Relaxed structures from a DFT study of these cases:
- tetrakis(dimethylamido)hafnium adsorbed on a full inhibitor layer of benzenethiol (bound by PhSH → C6H5S* + ½ H2; 2.0 per nm²) on bare W(110)
- the reaction Hf(NMe2)4 → C8H23HfN4* + H* (by C-H scission; Hf(NMe2)4 = tetrakis(dimethylamido)hafnium) at a full inhibitor layer of benzenethiol (bound by PhSH → C6H5S* + ½ H2; 2.0 per nm²) on bare W(110)
- the reaction Hf(NMe2)4 → Hf(NMe2)3* + NMe2* (Hf(NMe2)4 = tetrakis(dimethylamido)hafnium) at a full inhibitor layer of benzenethiol (bound by PhSH → C6H5S* + ½ H2; 2.0 per nm²) on bare W(110)
- the reaction [C6H5S]* + Hf(NMe2)4 → NMe2* + [C6H5S]Hf(NMe2)3* (Hf(NMe2)4 = tetrakis(dimethylamido)hafnium) at a full inhibitor layer of benzenethiol (bound by PhSH → C6H5S* + ½ H2; 2.0 per nm²) on bare W(110)
- tetrakis(dimethylamido)hafnium adsorbed on a full inhibitor layer of benzenethiol (bound by PhSH → C6H5S* + ½ H2; 2.0 per nm²), less one molecule per cell, on bare W(110)
- the reaction Hf(NMe2)4 → C8H23HfN4* + H* (by C-H scission; Hf(NMe2)4 = tetrakis(dimethylamido)hafnium) at a full inhibitor layer of benzenethiol (bound by PhSH → C6H5S* + ½ H2; 2.0 per nm²), less one molecule per cell, on bare W(110)

They can include metastable forms and reference structures, such as a clean host or a free molecule. Learned potentials proposed many of the starting structures, and made any amorphous part.

A slab (C26H39HfN4S3W84), relaxed in r2SCAN+rVV10 with the first 42 atoms held:
157
Lattice="12.9382 0 0 -5.9863 11.47 0 0 0 30" pbc="T T F"
W 3.862 0.273 6
W 11.586 0.819 6
W 6.373 1.365 6
W 1.159 1.912 6
W 8.883 2.458 6
W 3.669 3.004 6
W -1.545 3.55 6
W 6.179 4.096 6
W 0.965 4.643 6
W 8.69 5.189 6
W 3.476 5.735 6
W -1.738 6.281 6
W 5.986 6.827 6
W 0.772 7.374 6
W 8.497 7.92 6
W 3.283 8.466 6
W -1.931 9.012 6
W 5.793 9.558 6
W 0.579 10.104 6
W -4.635 10.651 6
W 3.09 11.197 6
W 0 0 8.235
W 7.724 0.546 8.235
W 2.51 1.092 8.235
W 10.235 1.639 8.235
W 5.021 2.185 8.235
W -0.193 2.731 8.235
W 7.531 3.277 8.235
W 2.317 3.823 8.235
W 10.042 4.37 8.235
W 4.828 4.916 8.235
W -0.386 5.462 8.235
W 7.338 6.008 8.235
W 2.124 6.554 8.235
W -3.09 7.101 8.235
W 4.635 7.647 8.235
W -0.579 8.193 8.235
W 7.145 8.739 8.235
W 1.931 9.285 8.235
W -3.283 9.832 8.235
W 4.441 10.378 8.235
W -0.772 10.924 8.235
W 0.773 7.375 10.447
W 3.864 0.257 10.467
W 11.587 0.813 10.487
W 6.359 1.365 10.458
W 1.174 1.921 10.477
W 8.877 2.455 10.488
W 3.68 3.009 10.475
W -1.557 3.531 10.48
W 6.199 4.091 10.463
W 0.954 4.65 10.488
W 8.692 5.207 10.477
W 3.475 5.731 10.461
W -1.726 6.275 10.489
W 5.97 6.821 10.469
W 8.496 7.931 10.475
W 3.279 8.459 10.492
W -1.934 9.009 10.461
W 5.798 9.546 10.458
W 0.575 10.097 10.492
W -4.649 10.666 10.463
W 3.09 11.196 10.464
W 5.007 2.172 12.609
W 7.522 3.255 12.604
W -0.378 5.476 12.594
W 4.676 7.638 12.637
W 7.138 8.721 12.61
W 1.921 9.269 12.631
W -0.799 10.957 12.634
W 6.937 11.451 12.602
W 7.666 0.535 12.726
W 2.474 1.077 12.659
W 10.218 1.609 12.712
W 2.305 3.85 12.694
W 4.887 4.912 12.718
W 7.345 5.969 12.658
W 2.125 6.577 12.723
W -3.06 7.106 12.698
W -0.559 8.206 12.729
W -3.313 9.88 12.714
W 4.457 10.323 12.725
W -0.206 2.731 12.754
W 10.046 4.361 12.753
S 1.561 2.384 14.565
S 11.048 2.993 14.604
S 8.928 5.764 14.567
C 3.972 6.343 14.617
C -1.604 9.727 14.612
C 2.656 10.503 14.609
C 10.811 0.194 14.81
C 8.66 1.497 14.812
C 2.503 3.92 14.846
C 3.949 3.876 14.765
C 1.806 5.185 14.835
C -1.635 7.273 14.849
C -3.781 8.569 14.754
C 7.902 0.275 14.896
C 10.105 1.454 14.858
C 4.702 5.097 14.892
C 2.526 6.432 14.891
C -3.077 7.306 14.85
H 4.531 7.254 14.907
C -0.862 8.486 14.902
H 2.104 9.586 14.894
C -3.049 9.805 14.883
C 4.102 10.421 14.89
H -1.061 10.652 14.89
H 11.856 0.214 15.123
H 8.185 2.427 15.133
H 4.424 2.935 15.069
H 8.107 8.556 15.053
H 0.768 5.161 15.163
H -1.176 6.341 15.176
H 5.632 5.11 15.443
H 7.006 0.247 15.504
H 2.167 7.222 15.54
H 0.016 8.521 15.537
H 4.487 9.619 15.51
H -3.458 10.625 15.457
H 6.489 7.333 15.957
H 6.681 9.843 16.067
C 6.46 7.37 17.059
C 6.606 9.75 17.165
H 0.908 7.042 17.349
H 2.737 10.169 17.29
H 2.8 5.357 17.39
H 5.911 6.485 17.396
H 7.501 7.27 17.409
H 7.639 9.705 17.547
H 6.139 10.662 17.544
H 9.322 0.326 17.603
N 5.845 8.583 17.553
C 2.851 10.929 18.077
C 1.323 7.466 18.279
H 1.101 8.537 18.286
C 3.051 5.813 18.358
N 2.744 7.231 18.394
H 1.836 11.233 18.377
H 4.118 5.639 18.537
Hf 4.267 8.522 18.861
H 2.502 5.263 19.138
H 0.764 7.004 19.108
N 3.614 10.404 19.191
H 10.272 0.797 19.922
H 7.065 8.418 20.159
C 3.768 11.358 20.263
N 5.095 7.838 20.583
H 8.782 0.203 20.669
C 6.493 7.922 20.946
H 6.931 6.924 21.103
H 4.349 10.92 21.075
H 3.271 7.071 21.293
C 4.32 7.144 21.592
H 4.692 6.122 21.759
H 6.637 8.487 21.879
H 4.356 7.665 22.56

A slab (C26H39HfN4S3W84), relaxed in r2SCAN+rVV10 with the first 42 atoms held:
157
Lattice="12.9382 0 0 -5.9863 11.47 0 0 0 30" pbc="T T F"
W 3.862 0.273 6
W 11.586 0.819 6
W 6.373 1.365 6
W 1.159 1.912 6
W 8.883 2.458 6
W 3.669 3.004 6
W -1.545 3.55 6
W 6.179 4.096 6
W 0.965 4.643 6
W 8.69 5.189 6
W 3.476 5.735 6
W -1.738 6.281 6
W 5.986 6.827 6
W 0.772 7.374 6
W 8.497 7.92 6
W 3.283 8.466 6
W -1.931 9.012 6
W 5.793 9.558 6
W 0.579 10.104 6
W -4.635 10.651 6
W 3.09 11.197 6
W 0 0 8.235
W 7.724 0.546 8.235
W 2.51 1.092 8.235
W 10.235 1.639 8.235
W 5.021 2.185 8.235
W -0.193 2.731 8.235
W 7.531 3.277 8.235
W 2.317 3.823 8.235
W 10.042 4.37 8.235
W 4.828 4.916 8.235
W -0.386 5.462 8.235
W 7.338 6.008 8.235
W 2.124 6.554 8.235
W -3.09 7.101 8.235
W 4.635 7.647 8.235
W -0.579 8.193 8.235
W 7.145 8.739 8.235
W 1.931 9.285 8.235
W -3.283 9.832 8.235
W 4.441 10.378 8.235
W -0.772 10.924 8.235
W 0.773 7.375 10.446
W 3.864 0.256 10.468
W 11.586 0.813 10.487
W 6.359 1.364 10.458
W 1.173 1.921 10.476
W 8.877 2.455 10.487
W 3.68 3.009 10.475
W -1.557 3.531 10.479
W 6.199 4.091 10.463
W 0.954 4.649 10.487
W 8.692 5.206 10.477
W 3.475 5.731 10.461
W -1.726 6.274 10.488
W 5.97 6.821 10.469
W 8.496 7.931 10.475
W 3.279 8.459 10.491
W -1.934 9.009 10.46
W 5.798 9.545 10.458
W 0.575 10.097 10.491
W -4.649 10.666 10.463
W 3.089 11.195 10.464
W 5.007 2.171 12.609
W 7.521 3.255 12.603
W -0.378 5.476 12.593
W 4.675 7.637 12.637
W 7.138 8.721 12.61
W 1.921 9.269 12.631
W -0.799 10.956 12.635
W 6.937 11.45 12.602
W 7.666 0.534 12.727
W 2.475 1.078 12.659
W 10.218 1.61 12.71
W 2.306 3.849 12.691
W 4.886 4.912 12.718
W 7.345 5.97 12.659
W 2.126 6.576 12.721
W -3.06 7.106 12.694
W -0.56 8.205 12.726
W -3.313 9.879 12.714
W 4.456 10.323 12.725
W -0.205 2.73 12.754
W 10.047 4.361 12.753
S 1.563 2.387 14.565
S 11.048 2.99 14.604
S 8.929 5.768 14.567
C 3.973 6.346 14.618
C -1.606 9.734 14.615
C 2.66 10.496 14.609
C 10.814 0.19 14.811
C 8.663 1.49 14.817
C 2.504 3.923 14.844
C 3.951 3.879 14.77
C 1.808 5.188 14.834
C -3.078 7.311 14.848
C -3.782 8.575 14.759
C 7.906 0.268 14.898
C 10.108 1.45 14.858
C 4.703 5.101 14.895
C 2.527 6.434 14.89
C -1.636 7.279 14.854
H 4.534 7.257 14.908
C -0.865 8.492 14.904
H 2.109 9.579 14.896
C -3.05 9.809 14.886
C 4.106 10.416 14.891
H -1.064 10.66 14.892
H 11.859 0.209 15.125
H 8.187 2.42 15.139
H 4.426 2.94 15.076
H 8.106 8.563 15.061
H 0.77 5.165 15.164
H -1.176 6.348 15.181
H 5.637 5.115 15.438
H 7.009 0.239 15.504
H 2.166 7.225 15.536
H 0.019 8.528 15.53
H 4.495 9.613 15.506
H -3.463 10.634 15.45
H 6.483 7.344 15.971
H 6.673 9.852 16.093
C 6.459 7.376 17.074
C 6.6 9.757 17.19
H 0.901 7.048 17.321
H 2.842 10.206 17.271
H 2.767 5.347 17.364
H 5.913 6.488 17.41
H 7.502 7.276 17.418
N 5.844 8.586 17.576
H 7.633 9.717 17.572
H 6.128 10.667 17.571
H 9.357 0.358 17.708
C 2.876 10.926 18.101
C 1.32 7.475 18.247
H 1.112 8.548 18.246
C 3.026 5.8 18.331
H 1.834 11.191 18.337
N 2.738 7.222 18.365
H 4.091 5.611 18.507
Hf 4.258 8.501 18.874
H 2.47 5.258 19.112
H 0.755 7.027 19.079
N 3.568 10.363 19.243
H 10.123 0.727 20.122
H 7.063 8.25 20.182
C 3.613 11.263 20.37
N 5.063 7.765 20.585
H 8.589 0.068 20.707
C 6.464 7.757 20.949
H 6.844 6.731 21.069
H 4.134 10.793 21.206
H 3.196 7.083 21.272
C 4.248 7.087 21.573
H 4.56 6.04 21.709
H 6.637 8.277 21.903
H 4.313 7.575 22.556

A slab (C26H39HfN4S3W84), relaxed in r2SCAN+rVV10 with the first 42 atoms held:
157
Lattice="12.9382 0 0 -5.9863 11.47 0 0 0 30" pbc="T T F"
W 3.862 0.273 6
W 11.586 0.819 6
W 6.373 1.365 6
W 1.159 1.912 6
W 8.883 2.458 6
W 3.669 3.004 6
W -1.545 3.55 6
W 6.179 4.096 6
W 0.965 4.643 6
W 8.69 5.189 6
W 3.476 5.735 6
W -1.738 6.281 6
W 5.986 6.827 6
W 0.772 7.374 6
W 8.497 7.92 6
W 3.283 8.466 6
W -1.931 9.012 6
W 5.793 9.558 6
W 0.579 10.104 6
W -4.635 10.651 6
W 3.09 11.197 6
W 0 0 8.235
W 7.724 0.546 8.235
W 2.51 1.092 8.235
W 10.235 1.639 8.235
W 5.021 2.185 8.235
W -0.193 2.731 8.235
W 7.531 3.277 8.235
W 2.317 3.823 8.235
W 10.042 4.37 8.235
W 4.828 4.916 8.235
W -0.386 5.462 8.235
W 7.338 6.008 8.235
W 2.124 6.554 8.235
W -3.09 7.101 8.235
W 4.635 7.647 8.235
W -0.579 8.193 8.235
W 7.145 8.739 8.235
W 1.931 9.285 8.235
W -3.283 9.832 8.235
W 4.441 10.378 8.235
W -0.772 10.924 8.235
W 0.77 7.377 10.447
W 3.866 0.255 10.47
W 11.59 0.811 10.488
W 6.36 1.364 10.46
W 1.177 1.92 10.478
W 8.88 2.455 10.484
W 3.679 3.009 10.477
W -1.556 3.53 10.475
W 6.199 4.09 10.464
W 0.955 4.65 10.487
W 8.691 5.206 10.475
W 3.474 5.73 10.462
W -1.728 6.276 10.489
W 5.968 6.82 10.467
W 8.495 7.928 10.476
W 3.276 8.46 10.491
W -1.939 9.009 10.463
W 5.798 9.543 10.459
W 0.575 10.096 10.489
W -4.649 10.665 10.467
W 3.088 11.196 10.466
W 5.027 2.182 12.617
W 7.52 3.246 12.601
W -0.38 5.474 12.585
W 4.672 7.635 12.631
W 7.135 8.714 12.611
W 1.921 9.271 12.627
W -0.784 10.931 12.642
W 6.933 11.447 12.606
W 7.685 0.533 12.726
W 2.457 1.083 12.675
W 10.223 1.611 12.708
W -0.197 2.727 12.744
W 2.302 3.86 12.694
W 10.043 4.356 12.746
W 4.88 4.902 12.728
W 7.335 5.965 12.658
W 2.12 6.584 12.722
W -3.066 7.095 12.701
W -0.574 8.211 12.736
W -3.329 9.864 12.71
W 4.457 10.313 12.732
H 4.21 0.874 13.704
S 1.535 2.407 14.592
S 11.072 3.002 14.595
S 8.905 5.749 14.569
C 3.943 6.375 14.619
C -1.598 9.697 14.622
C 2.707 10.482 14.631
C 10.865 0.186 14.799
C 10.155 1.448 14.85
C 8.71 1.481 14.794
C 3.921 3.912 14.794
C 1.776 5.208 14.836
C -3.797 8.564 14.756
C 7.954 0.259 14.897
C 2.475 3.945 14.851
C 4.676 5.131 14.904
C 2.497 6.453 14.895
C -1.661 7.248 14.858
C -3.103 7.293 14.857
H 4.509 7.286 14.896
C -0.875 8.451 14.913
H 2.154 9.57 14.924
C -3.047 9.792 14.879
C 4.152 10.415 14.906
H -1.039 10.605 14.921
H 11.913 0.201 15.112
H 8.242 2.418 15.1
H 4.398 2.979 15.091
H 8.088 8.565 15.061
H 0.736 5.186 15.155
H -1.21 6.307 15.167
H -3.451 10.619 15.449
H 7.041 0.229 15.478
H 5.607 5.157 15.455
H 2.107 7.255 15.511
H 0.028 8.48 15.508
H 4.565 9.606 15.493
H 6.232 2.333 16.014
H 4.013 0.992 16.433
C 4.681 0.414 17.067
C 6.12 2.289 17.106
H 9.245 0.476 17.24
H 3.048 8.421 17.172
H -1.589 10.875 17.341
H 5.316 2.976 17.39
N 5.808 0.925 17.533
H 0.606 7.935 17.456
H 9.711 2.128 17.635
H 7.052 2.623 17.563
C 9.629 1.114 18.05
C 3.005 8.915 18.153
H 3.775 9.688 18.172
H 10.642 0.76 18.283
C 0.652 8.482 18.405
N 1.699 9.49 18.403
H -0.335 8.937 18.564
H 3.259 8.159 18.909
Hf 1.167 11.373 18.89
N 8.752 1.065 19.208
H 0.805 7.742 19.204
H 9.266 2.952 20.002
H 5.78 1.869 20.315
C 9.203 1.896 20.3
H 10.202 1.596 20.644
N 0.127 11.278 20.608
C 5.532 1.071 21.027
H 4.437 1.016 21.084
H 8.516 1.817 21.145
H 0.286 9.27 21.176
C -0.17 10.199 21.522
H -1.253 10.035 21.616
H 5.907 1.385 22.011
H 0.216 10.409 22.53

A slab (C26H39HfN4S3W84), relaxed in r2SCAN+rVV10 with the first 42 atoms held:
157
Lattice="12.9382 0 0 -5.9863 11.47 0 0 0 30" pbc="T T F"
W 3.862 0.273 6
W 11.586 0.819 6
W 6.373 1.365 6
W 1.159 1.912 6
W 8.883 2.458 6
W 3.669 3.004 6
W -1.545 3.55 6
W 6.179 4.096 6
W 0.965 4.643 6
W 8.69 5.189 6
W 3.476 5.735 6
W -1.738 6.281 6
W 5.986 6.827 6
W 0.772 7.374 6
W 8.497 7.92 6
W 3.283 8.466 6
W -1.931 9.012 6
W 5.793 9.558 6
W 0.579 10.104 6
W -4.635 10.651 6
W 3.09 11.197 6
W 0 0 8.235
W 7.724 0.546 8.235
W 2.51 1.092 8.235
W 10.235 1.639 8.235
W 5.021 2.185 8.235
W -0.193 2.731 8.235
W 7.531 3.277 8.235
W 2.317 3.823 8.235
W 10.042 4.37 8.235
W 4.828 4.916 8.235
W -0.386 5.462 8.235
W 7.338 6.008 8.235
W 2.124 6.554 8.235
W -3.09 7.101 8.235
W 4.635 7.647 8.235
W -0.579 8.193 8.235
W 7.145 8.739 8.235
W 1.931 9.285 8.235
W -3.283 9.832 8.235
W 4.441 10.378 8.235
W -0.772 10.924 8.235
W 0.77 7.377 10.447
W 3.866 0.255 10.471
W 11.59 0.811 10.487
W 6.359 1.365 10.459
W 1.177 1.92 10.479
W 8.88 2.454 10.485
W 3.679 3.009 10.477
W -1.556 3.53 10.476
W 6.199 4.09 10.463
W 0.955 4.65 10.488
W 8.69 5.206 10.475
W 3.474 5.73 10.462
W -1.728 6.276 10.49
W 5.968 6.82 10.467
W 8.495 7.928 10.476
W 3.277 8.46 10.491
W -1.94 9.009 10.464
W 5.798 9.544 10.459
W 0.575 10.096 10.489
W -4.648 10.665 10.469
W 3.09 11.195 10.465
W 5.029 2.182 12.618
W 7.52 3.247 12.603
W -0.382 5.472 12.586
W 4.669 7.64 12.632
W 7.134 8.716 12.612
W 1.917 9.273 12.625
W -0.782 10.93 12.641
W 6.934 11.445 12.606
W 7.684 0.53 12.724
W 2.459 1.081 12.676
W 10.226 1.609 12.709
W -0.198 2.723 12.744
W 2.301 3.86 12.698
W 10.043 4.357 12.747
W 4.879 4.904 12.723
W 7.334 5.967 12.658
W 2.119 6.584 12.722
W -3.067 7.096 12.705
W -0.574 8.211 12.739
W -3.327 9.862 12.715
W 4.457 10.316 12.731
H 4.212 0.87 13.701
S 1.536 2.402 14.593
S 11.063 3.005 14.596
S 8.904 5.746 14.571
C 3.934 6.379 14.615
C -1.573 9.68 14.63
C 2.658 10.513 14.622
C 10.827 0.194 14.809
C 8.683 1.508 14.78
C 3.921 3.916 14.783
C 1.773 5.203 14.83
C -1.653 7.23 14.848
C -3.78 8.561 14.768
C 7.915 0.293 14.895
C 10.128 1.461 14.852
C 2.475 3.942 14.854
C 4.673 5.138 14.894
C 2.488 6.452 14.894
C -3.096 7.286 14.862
H 4.496 7.292 14.893
C -0.859 8.428 14.915
H 2.095 9.603 14.905
C -3.022 9.784 14.884
C 4.103 10.427 14.899
H -1.008 10.583 14.926
H 11.872 0.2 15.129
H 8.22 2.45 15.084
H 4.406 2.985 15.074
H 0.732 5.177 15.149
H 8.106 8.569 15.076
H -1.208 6.285 15.155
H 6.998 0.281 15.471
H 5.599 5.168 15.453
H 2.099 7.248 15.518
H 0.049 8.439 15.505
H 4.494 9.62 15.506
H -3.416 10.613 15.46
H 6.302 2.702 16.139
H 4.073 1.242 16.387
C 4.748 0.692 17.038
C 6.07 2.649 17.212
H 2.474 8.675 17.164
H 9.062 0.678 17.268
H -1.464 11.125 17.263
H 5.2 3.287 17.397
N 5.798 1.268 17.602
H 9.662 2.308 17.561
H -0.013 8.564 17.674
H 6.925 3.036 17.767
C 9.543 1.318 18.023
H 3.468 9.793 18.107
H 10.545 0.904 18.201
C 2.606 9.126 18.158
C 0.246 9.003 18.647
N 1.425 9.851 18.571
H 2.842 8.312 18.857
H -0.628 9.577 18.985
Hf 7.068 0.302 19.054
N 8.748 1.373 19.239
H 0.385 8.181 19.363
H 9.451 3.247 19.908
C 9.33 2.212 20.259
H 5.96 2.463 20.446
H 10.325 1.851 20.553
N 6.074 0.388 20.805
H 8.699 2.222 21.149
C 5.629 1.718 21.181
H 4.533 1.782 21.234
H 0.044 9.868 21.45
H -1.421 10.793 21.833
C -0.326 10.849 21.752
H 6.033 2.022 22.157
H 0.065 11.06 22.757

A slab (C26H39HfN4S3W84, net moment 0.8 μB), relaxed in r2SCAN+rVV10 with the first 42 atoms held:
157
Lattice="12.9382 0 0 -5.9863 11.47 0 0 0 30" pbc="T T F"
W 3.862 0.273 6
W 11.586 0.819 6
W 6.373 1.365 6
W 1.159 1.912 6
W 8.883 2.458 6
W 3.669 3.004 6
W -1.545 3.55 6
W 6.179 4.096 6
W 0.965 4.643 6
W 8.69 5.189 6
W 3.476 5.735 6
W -1.738 6.281 6
W 5.986 6.827 6
W 0.772 7.374 6
W 8.497 7.92 6
W 3.283 8.466 6
W -1.931 9.012 6
W 5.793 9.558 6
W 0.579 10.104 6
W -4.635 10.651 6
W 3.09 11.197 6
W 0 0 8.235
W 7.724 0.546 8.235
W 2.51 1.092 8.235
W 10.235 1.639 8.235
W 5.021 2.185 8.235
W -0.193 2.731 8.235
W 7.531 3.277 8.235
W 2.317 3.823 8.235
W 10.042 4.37 8.235
W 4.828 4.916 8.235
W -0.386 5.462 8.235
W 7.338 6.008 8.235
W 2.124 6.554 8.235
W -3.09 7.101 8.235
W 4.635 7.647 8.235
W -0.579 8.193 8.235
W 7.145 8.739 8.235
W 1.931 9.285 8.235
W -3.283 9.832 8.235
W 4.441 10.378 8.235
W -0.772 10.924 8.235
W 0.771 7.376 10.447
W 3.866 0.255 10.47
W 11.59 0.811 10.486
W 6.36 1.365 10.459
W 1.177 1.92 10.479
W 8.88 2.455 10.484
W 3.68 3.009 10.478
W -1.555 3.531 10.475
W 6.199 4.09 10.463
W 0.955 4.65 10.488
W 8.69 5.206 10.474
W 3.474 5.73 10.462
W -1.727 6.276 10.489
W 5.967 6.82 10.468
W 8.494 7.928 10.474
W 3.277 8.46 10.492
W -1.94 9.009 10.462
W 5.798 9.543 10.459
W 0.575 10.096 10.489
W -4.648 10.665 10.469
W 3.09 11.195 10.464
W 5.028 2.182 12.616
W 7.521 3.245 12.602
W -0.38 5.473 12.586
W 4.671 7.636 12.633
W 7.134 8.716 12.609
W 1.92 9.273 12.627
W -0.782 10.929 12.642
W 6.935 11.446 12.605
W 7.683 0.531 12.725
W 2.46 1.08 12.677
W 10.225 1.612 12.705
W -0.197 2.725 12.745
W 2.302 3.859 12.693
W 10.043 4.357 12.746
W 4.881 4.902 12.729
W 7.335 5.967 12.658
W 2.121 6.582 12.722
W -3.066 7.096 12.698
W -0.573 8.212 12.737
W -3.329 9.861 12.713
W 4.457 10.317 12.731
H 4.217 0.87 13.702
S 1.54 2.407 14.589
S 11.063 3.002 14.594
S 8.908 5.753 14.567
C 3.954 6.367 14.621
C -1.568 9.681 14.626
C 2.675 10.502 14.629
C 10.838 0.193 14.812
C 8.687 1.497 14.788
C 10.134 1.456 14.846
C 2.487 3.94 14.849
C 3.934 3.905 14.803
C 1.788 5.204 14.836
C -1.65 7.232 14.845
C -3.775 8.567 14.777
C 7.926 0.28 14.897
C 4.686 5.125 14.909
C 2.507 6.45 14.896
C -3.092 7.291 14.854
H 4.52 7.278 14.897
C -0.856 8.429 14.913
H 2.118 9.591 14.92
C -3.016 9.787 14.885
C 4.12 10.425 14.904
H -1.004 10.582 14.931
H 11.883 0.204 15.131
H 8.222 2.435 15.1
H 4.411 2.975 15.111
H 8.114 8.575 15.09
H 0.749 5.18 15.159
H -1.207 6.287 15.154
H 7.018 0.259 15.487
H 5.62 5.15 15.455
H 2.124 7.246 15.524
H 0.047 8.443 15.509
H 4.523 9.615 15.497
H -3.404 10.62 15.457
H 6.279 2.508 16.198
H 4.18 0.993 16.538
C 4.874 0.448 17.172
H 3.017 8.615 17.151
H 9.211 0.671 17.265
C 6.162 2.433 17.288
H -1.326 10.884 17.416
H 9.739 2.312 17.629
H 5.306 3.056 17.575
H 0.572 8.213 17.566
N 5.961 1.045 17.694
H 7.062 2.838 17.755
C 9.681 1.295 18.041
H 3.852 9.823 18.139
H 10.708 0.922 18.168
C 3.062 9.069 18.152
C 0.725 8.683 18.548
N 1.796 9.661 18.525
H -0.228 9.146 18.837
H 3.357 8.277 18.855
Hf 7.298 0.082 19.05
N 8.919 1.243 19.276
H 0.928 7.879 19.27
H 9.548 3.106 20.042
C 9.485 2.047 20.332
H 5.95 2.059 20.523
H 10.503 1.719 20.586
N 6.317 0.004 20.808
C 5.71 1.253 21.228
H 8.873 1.975 21.233
H 4.614 1.181 21.275
H 0.535 9.471 21.378
C 0.05 10.387 21.718
H -1.03 10.192 21.798
H 6.07 1.567 22.218
H 0.417 10.606 22.73

A slab (C26H39HfN4S3W84), relaxed in r2SCAN+rVV10 with the first 42 atoms held:
157
Lattice="12.9382 0 0 -5.9863 11.47 0 0 0 30" pbc="T T F"
W 3.862 0.273 6
W 11.586 0.819 6
W 6.373 1.365 6
W 1.159 1.912 6
W 8.883 2.458 6
W 3.669 3.004 6
W -1.545 3.55 6
W 6.179 4.096 6
W 0.965 4.643 6
W 8.69 5.189 6
W 3.476 5.735 6
W -1.738 6.281 6
W 5.986 6.827 6
W 0.772 7.374 6
W 8.497 7.92 6
W 3.283 8.466 6
W -1.931 9.012 6
W 5.793 9.558 6
W 0.579 10.104 6
W -4.635 10.651 6
W 3.09 11.197 6
W 0 0 8.235
W 7.724 0.546 8.235
W 2.51 1.092 8.235
W 10.235 1.639 8.235
W 5.021 2.185 8.235
W -0.193 2.731 8.235
W 7.531 3.277 8.235
W 2.317 3.823 8.235
W 10.042 4.37 8.235
W 4.828 4.916 8.235
W -0.386 5.462 8.235
W 7.338 6.008 8.235
W 2.124 6.554 8.235
W -3.09 7.101 8.235
W 4.635 7.647 8.235
W -0.579 8.193 8.235
W 7.145 8.739 8.235
W 1.931 9.285 8.235
W -3.283 9.832 8.235
W 4.441 10.378 8.235
W -0.772 10.924 8.235
W 6.375 1.358 10.448
W 0.764 7.374 10.444
W -1.935 9.012 10.449
W 3.105 11.195 10.45
W 3.894 0.286 10.461
W 11.601 0.814 10.492
W 1.182 1.938 10.492
W 8.882 2.458 10.47
W 3.665 3.011 10.467
W -1.555 3.544 10.463
W 6.178 4.057 10.472
W 0.953 4.655 10.514
W 8.683 5.208 10.473
W 3.477 5.71 10.492
W -1.74 6.279 10.478
W 5.978 6.823 10.456
W 8.488 7.936 10.47
W 3.288 8.456 10.484
W 5.801 9.537 10.474
W 0.583 10.1 10.469
W -4.64 10.668 10.461
W 2.549 1.159 12.607
W 7.507 3.255 12.578
W -0.396 5.465 12.619
W 7.325 5.975 12.625
W 7.149 8.72 12.626
W 1.904 9.314 12.593
W -0.793 10.949 12.598
W 7.723 0.527 12.676
W 10.208 1.622 12.671
W -0.207 2.768 12.715
W 10.047 4.36 12.719
W 4.814 4.891 12.651
W 2.067 6.645 12.692
W -3.073 7.1 12.696
W 4.647 7.596 12.71
W -0.594 8.214 12.696
W -3.305 9.864 12.676
W 4.475 10.318 12.715
W 6.955 11.421 12.652
W 5.03 2.129 12.881
W 2.325 3.927 12.953
S 0.982 1.387 14.393
S 11.057 3.009 14.562
S 8.885 5.756 14.553
C -1.672 9.737 14.575
C 2.686 10.484 14.607
C 3.839 4.621 14.701
C 4.415 5.991 14.684
C 3.45 7.084 14.698
C -3.843 8.566 14.72
C 10.861 0.158 14.81
C 10.182 1.429 14.817
C 8.744 1.469 14.755
C 1.555 5.466 14.823
C -3.138 7.305 14.844
C -1.694 7.282 14.806
C -3.114 9.804 14.846
C 7.956 0.271 14.853
N 5.233 2.048 14.923
C 2.045 6.809 14.898
C -0.921 8.503 14.858
H 2.117 9.594 14.921
C 4.127 10.407 14.886
H -1.121 10.649 14.864
H 8.314 2.419 15.038
C 2.425 4.308 15.022
H 8.038 8.562 15.02
H 11.887 0.122 15.149
H 4.51 3.907 15.126
H 0.507 5.332 15.101
H -1.234 6.358 15.15
H 3.78 8.035 15.104
H 6.729 3.526 15.2
H 3.534 0.861 15.285
H 5.309 6.12 15.29
H 1.419 7.563 15.348
H 7.039 0.267 15.426
H -3.552 10.629 15.393
H 4.537 9.619 15.507
H -0.1 8.566 15.565
C 4.32 1.383 15.818
C 6.151 2.794 15.774
H 6.829 2.136 16.33
H 4.841 0.674 16.484
H 3.863 2.123 16.504
H 5.594 3.356 16.541
Hf 1.473 3.004 16.726
H -0.331 0.633 16.934
H 3.915 5.189 17.013
H -5.198 10.742 17.014
N -0.289 3.853 17.317
H -1.143 5.791 17.303
H 10.543 3.707 17.372
H 0.628 5.755 17.434
C 0.493 0.211 17.513
H 11.388 2.164 17.461
N 1.592 1.146 17.625
C -0.29 5.245 17.736
C -1.502 3.207 17.775
C 3.64 4.976 18.042
H -2.925 11.138 17.999
N 2.65 3.927 18.114
C 2.639 0.582 18.447
H 3.265 5.91 18.492
H -5.897 11.413 18.502
H 3.448 1.298 18.591
H 4.553 4.705 18.595
H -0.377 5.334 18.829
H -1.578 3.235 18.873
H 2.256 0.3 19.441
C 2.285 3.693 19.504
H 1.509 2.93 19.587
H 1.911 4.614 19.974
H 3.152 3.357 20.093
